Calculated properties

According to r2SCAN, Pb₃Sn₂Se₂Te₃ in R3m has a computed smallest direct gap of 0.504 eV.